DFT results

surface reaction CH2CHCHC* + O* ⟶ CHCHCHC* + OH* on the Ru(10-11) slab; harmonic transition-state theory on optB88-vdW//rev-vdW-DF2 (remark: the same calculation in rev-vdW-DF2 missed its lab check on barriers; a lower path, on which other bonds change too, may exist); log10 of the forward rate coefficient in s⁻¹ per surface site at 200 °C, for unit coverages of the reactants -2.7; log10 of the forward rate coefficient in s⁻¹ per surface site at 300 °C, for unit coverages of the reactants 0.1; log10 of the forward rate coefficient in s⁻¹ per surface site at 400 °C, for unit coverages of the reactants 2.0; log10 of the reverse rate constant in s⁻¹ at 300 °C, per site at unit coverages 1.4
reaction MoCp2Cl2* + H* → MoCp2Cl* + HCl* on Mo(110); harmonic transition-state theory on r2SCAN+rVV10//rev-vdW-DF2 (remark: the same calculation in rev-vdW-DF2 missed its lab check on barriers; the barrier may be far too high, as the path may not begin at the reactant's lowest pose; probably too high; only an estimate, as no saddle converged); log10 of the forward rate coefficient in s⁻¹ per surface site at 200 °C, for unit coverages of the reactants -19.0; log10 of the forward rate coefficient in s⁻¹ per surface site at 300 °C, for unit coverages of the reactants -13.0; log10 of the forward rate coefficient in s⁻¹ per surface site at 400 °C, for unit coverages of the reactants -8.7; log10 of the reverse rate constant in s⁻¹ at 300 °C, per site at unit coverages -21.1
transformation of surface-bound Ta(NH2)Br3 into surface-bound Ta(HBr)(NH)Br2 on the nitrogen-terminated (10-11) face of epsilon-TaN; harmonic transition-state theory on rev-vdW-DF2 (remark: this method missed its lab check on barriers; only an estimate, as no saddle converged); log₁₀ of the forward rate constant kf (s⁻¹) at 200 °C -4.0; log₁₀ of the forward rate constant kf (s⁻¹) at 300 °C -0.9; log₁₀ of the forward rate constant kf (s⁻¹) at 400 °C 1.3; log10 of the reverse rate constant in s⁻¹ at 300 °C 8.1
reaction MoH2Cp2* → MoH2(Cp)* + (Cp)* on Si-terminated tetragonal MoSi2(112); harmonic transition-state theory on rev-vdW-DF2 (remark: this method missed its lab check on barriers; DFT didn't follow the whole path); log₁₀ of the forward rate constant kf (s⁻¹) at 200 °C 0.8; log₁₀ of the forward rate constant kf (s⁻¹) at 300 °C 2.9; log₁₀ of the forward rate constant kf (s⁻¹) at 400 °C 4.4; reactive sticking coefficient at 300 °C (log10) -3.2
surface reaction Ir(CH2CHCHCH2)* + O* ⟶ Ir(CH2CHCCH2)* + OH* on the Ir(111) slab; harmonic transition-state theory on RPBE//rev-vdW-DF2; log10 of the forward rate coefficient in s⁻¹ per surface site at 200 °C, for unit coverages of the reactants -6.6; log10 of the forward rate coefficient in s⁻¹ per surface site at 300 °C, for unit coverages of the reactants -3.3; log10 of the forward rate coefficient in s⁻¹ per surface site at 400 °C, for unit coverages of the reactants -0.9; log10 of the reverse rate constant in s⁻¹ at 300 °C, per site at unit coverages 4.1
*AlF3 → *AlF2 + *F on Al3Ti(110) (Al-terminated); harmonic transition-state theory on rev-vdW-DF2 (remark: this method missed its lab check on barriers); log₁₀ of the forward rate constant kf (s⁻¹) at 200 °C 6.1; log₁₀ of the forward rate constant kf (s⁻¹) at 300 °C 7.4; log₁₀ of the forward rate constant kf (s⁻¹) at 400 °C 8.2; log10 of the reverse rate constant in s⁻¹ at 300 °C, per site at unit coverages 11.4; reactive sticking coefficient at 300 °C (log10) 0.0
CHCHCHCCH* → CHCHCCH* + CH* on Si-terminated IrSi(011) (lattice parameters b < a < c); harmonic transition-state theory on rev-vdW-DF2 (remark: this method missed its lab check on barriers); log₁₀ of the forward rate constant kf (s⁻¹) at 200 °C -1.8; log₁₀ of the forward rate constant kf (s⁻¹) at 300 °C 0.8; log₁₀ of the forward rate constant kf (s⁻¹) at 400 °C 2.7; log10 of the reverse rate constant in s⁻¹ at 300 °C, per site at unit coverages 6.1
NH3* → NH2* + H* on Rh(111); harmonic transition-state theory on r2SCAN+rVV10//rev-vdW-DF2 (remark: the same calculation in rev-vdW-DF2 missed its lab check on barriers; the slab's lower magnetic state isn't used); log₁₀ of the forward rate constant kf (s⁻¹) at 200 °C -0.8; log₁₀ of the forward rate constant kf (s⁻¹) at 300 °C 1.5; log₁₀ of the forward rate constant kf (s⁻¹) at 400 °C 3.1; log10 of the reverse rate constant in s⁻¹ at 300 °C, per site at unit coverages 1.8; reactive sticking coefficient at 300 °C (log10) -3.6
iodine abstraction from adsorbed Al(Me-amd)I by the aluminum/rhodium-terminated (110) face of RhAl to leave Al(Me-amd) and I on the surface, Me-amd: N,N'-dimethylacetamidinate; harmonic transition-state theory on r2SCAN+rVV10//rev-vdW-DF2 (remark: the same calculation in rev-vdW-DF2 missed its lab check on barriers; a pose with a barely broken bond is lower); log₁₀ of the forward rate constant kf (s⁻¹) at 200 °C 12.4; log₁₀ of the forward rate constant kf (s⁻¹) at 300 °C 12.4; log₁₀ of the forward rate constant kf (s⁻¹) at 400 °C 12.4
the reaction PH2* → PH* + H* on Al-terminated RuAl(100); harmonic transition-state theory on RPBE//rev-vdW-DF2 (remark: the saddle has no imaginary mode on a rigid slab); log₁₀ of the forward rate constant kf (s⁻¹) at 200 °C 7.4; log₁₀ of the forward rate constant kf (s⁻¹) at 300 °C 8.3; log₁₀ of the forward rate constant kf (s⁻¹) at 400 °C 9.0; log10 of the reverse rate constant in s⁻¹ at 300 °C, per site at unit coverages 8.8
H transfer from Co(acac)2* to the Co(0001) surface to give Co(CH3C(O)CHC(CH2)O)(acac)* + H*, acac: acetylacetonate; harmonic transition-state theory on rev-vdW-DF2 (remark: this method missed its lab check on barriers; it probably has a faster way to split); log₁₀ of the forward rate constant kf (s⁻¹) at 200 °C 10.5; log₁₀ of the forward rate constant kf (s⁻¹) at 300 °C 10.9; log₁₀ of the forward rate constant kf (s⁻¹) at 400 °C 11.2; log10 of the reverse rate constant in s⁻¹ at 300 °C, per site at unit coverages 7.0; reactive sticking coefficient at 300 °C (log10) 0.0
surface reaction MoCl4(ads) + H(ads) → MoCl3(ads) + HCl(ads) on Mo/N-terminated β-Mo2N(001); harmonic transition-state theory on optB88-vdW//rev-vdW-DF2 (remark: the same calculation in rev-vdW-DF2 missed its lab check on barriers; only an estimate, as no saddle converged); log10 of the forward rate coefficient in s⁻¹ per surface site at 200 °C, for unit coverages of the reactants -15.4; log10 of the forward rate coefficient in s⁻¹ per surface site at 300 °C, for unit coverages of the reactants -10.2; log10 of the forward rate coefficient in s⁻¹ per surface site at 400 °C, for unit coverages of the reactants -6.6; log10 of the reverse rate constant in s⁻¹ at 300 °C, per site at unit coverages 8.1
the reaction BCl3* → BCl2* + Cl* on Ni(111); harmonic transition-state theory on RPBE//rev-vdW-DF2 (remark: the reactant is unbound in this method, so this means little); log₁₀ of the forward rate constant kf (s⁻¹) at 200 °C 11.7; log₁₀ of the forward rate constant kf (s⁻¹) at 300 °C 11.9; log₁₀ of the forward rate constant kf (s⁻¹) at 400 °C 12.0
reaction MoH(Cp)* → Mo(Cp)* + H* on Si-terminated Mo3Si(110); harmonic transition-state theory on RPBE//rev-vdW-DF2; log₁₀ of the forward rate constant kf (s⁻¹) at 200 °C 9.0; log₁₀ of the forward rate constant kf (s⁻¹) at 300 °C 9.7; log₁₀ of the forward rate constant kf (s⁻¹) at 400 °C 10.2; log10 of the reverse rate constant in s⁻¹ at 300 °C, per site at unit coverages 10.8
reaction Al(dmap)I2* → Al(dmap)I* + I* on Al/Ni-terminated NiAl(110), dmap: 1-dimethylamino-2-propoxide; harmonic transition-state theory on RPBE//rev-vdW-DF2 (remark: a bond is so stretched that an adsorbate may be little more than its pieces; the barrier may be far too high, as the path may not begin at the reactant's lowest pose; the path may not begin at the reactant's pose; no saddle was found on the path; the reactant is unbound in this method, so this means little); log₁₀ of the forward rate constant kf (s⁻¹) at 200 °C 11.9; log₁₀ of the forward rate constant kf (s⁻¹) at 300 °C 12.2; log₁₀ of the forward rate constant kf (s⁻¹) at 400 °C 12.4
the reaction SiF* → F* + Si* on Si-terminated MnP-type RhSi(011) (axes b < a < c); harmonic transition-state theory on r2SCAN+rVV10//rev-vdW-DF2 (remark: the same calculation in rev-vdW-DF2 missed its lab check on barriers); log₁₀ of the forward rate constant kf (s⁻¹) at 200 °C 4.4; log₁₀ of the forward rate constant kf (s⁻¹) at 300 °C 5.9; log₁₀ of the forward rate constant kf (s⁻¹) at 400 °C 6.9; log10 of the reverse rate constant in s⁻¹ at 300 °C, per site at unit coverages 3.0
surface reaction CHCHCHCC_ads → CHCHCH_ads + C2_ads at the Al-terminated (001) surface of θ-CuAl2; harmonic transition-state theory on rev-vdW-DF2 (remark: this method missed its lab check on barriers); log₁₀ of the forward rate constant kf (s⁻¹) at 200 °C 3.3; log₁₀ of the forward rate constant kf (s⁻¹) at 300 °C 5.1; log₁₀ of the forward rate constant kf (s⁻¹) at 400 °C 6.4; log10 of the reverse rate constant in s⁻¹ at 300 °C, per site at unit coverages 6.9
SiH3N(C(CH3)(NCH3))(CH3)* → Me-amd* + SiH3* on the Ru/Si-terminated (110) surface of CsCl-type RuSi, Me-amd: N,N'-dimethylacetamidinate; harmonic transition-state theory on RPBE//rev-vdW-DF2 (remark: it probably has a faster way to split); log₁₀ of the forward rate constant kf (s⁻¹) at 200 °C 3.2; log₁₀ of the forward rate constant kf (s⁻¹) at 300 °C 4.8; log₁₀ of the forward rate constant kf (s⁻¹) at 400 °C 6.0; log10 of the reverse rate constant in s⁻¹ at 300 °C, per site at unit coverages 3.8; reactive sticking coefficient at 300 °C (log10) -8.6
the reaction cyclo[C(O)CH2CHCHCHCHCH2CH]* + O* → cyclo[C(O)CH2CHCHCHCHCHCH]* + OH* on Cu(111); harmonic transition-state theory on RPBE//rev-vdW-DF2; log10 of the forward rate coefficient in s⁻¹ per surface site at 200 °C, for unit coverages of the reactants 9.5; log10 of the forward rate coefficient in s⁻¹ per surface site at 300 °C, for unit coverages of the reactants 10.1; log10 of the forward rate coefficient in s⁻¹ per surface site at 400 °C, for unit coverages of the reactants 10.5; log10 of the reverse rate constant in s⁻¹ at 300 °C, per site at unit coverages 5.7
reaction CoCp2* → Co(cyclo[CCHCHCHCH])(Cp)* + H* on Al/Co-terminated CoAl(110); harmonic transition-state theory on RPBE//rev-vdW-DF2 (remark: the program warned about an electronic state; the reactant is unbound in this method, so this means little); log₁₀ of the forward rate constant kf (s⁻¹) at 200 °C 12.6; log₁₀ of the forward rate constant kf (s⁻¹) at 300 °C 12.8; log₁₀ of the forward rate constant kf (s⁻¹) at 400 °C 12.9
reaction Al(CH3CH(CH3)O)(CH3)2* → Al(CH3CH(CH3)O)(CH3)* + CH3* on Al-terminated γ-TiAl(110); harmonic transition-state theory on RPBE//rev-vdW-DF2; log₁₀ of the forward rate constant kf (s⁻¹) at 200 °C 12.7; log₁₀ of the forward rate constant kf (s⁻¹) at 300 °C 12.7; log₁₀ of the forward rate constant kf (s⁻¹) at 400 °C 12.7; log10 of the reverse rate constant in s⁻¹ at 300 °C, per site at unit coverages 9.7; reactive sticking coefficient at 300 °C (log10) -0.9
O3* → O2* + O* on Pt(111); harmonic transition-state theory on r2SCAN+rVV10//rev-vdW-DF2 (remark: the same calculation in rev-vdW-DF2 missed its lab check on barriers; it probably has a faster way to split); log₁₀ of the forward rate constant kf (s⁻¹) at 200 °C 11.8; log₁₀ of the forward rate constant kf (s⁻¹) at 300 °C 11.9; log₁₀ of the forward rate constant kf (s⁻¹) at 400 °C 12.0; log10 of the reverse rate constant in s⁻¹ at 300 °C, per site at unit coverages -4.5; reactive sticking coefficient at 300 °C (log10) 0.0
the reaction CH3OH* → CH2OH* + H* on Al/Sc-terminated Al3Sc(111); harmonic transition-state theory on RPBE//rev-vdW-DF2; log₁₀ of the forward rate constant kf (s⁻¹) at 200 °C -3.6; log₁₀ of the forward rate constant kf (s⁻¹) at 300 °C -0.9; log₁₀ of the forward rate constant kf (s⁻¹) at 400 °C 1.0; log10 of the reverse rate constant in s⁻¹ at 300 °C, per site at unit coverages 2.4; reactive sticking coefficient at 300 °C (log10) -13.4
the reaction Co(acac)3* + H* → Co(acac)2* + Hacac* on Co/Si-terminated CoSi(100), Hacac: acetylacetone (enol), acac: acetylacetonate; harmonic transition-state theory on RPBE//rev-vdW-DF2 (remark: the saddle is only one stage's, and another may be higher; DFT didn't follow the whole path); log10 of the forward rate coefficient in s⁻¹ per surface site at 200 °C, for unit coverages of the reactants 3.0; log10 of the forward rate coefficient in s⁻¹ per surface site at 300 °C, for unit coverages of the reactants 4.8; log10 of the forward rate coefficient in s⁻¹ per surface site at 400 °C, for unit coverages of the reactants 6.1; log10 of the reverse rate constant in s⁻¹ at 300 °C, per site at unit coverages -3.0